Calculated properties

Q: What does rSCAN give for cubic germanium monotelluride (Fm-3m)?
A: The theoretical smallest direct gap is 0.188 eV.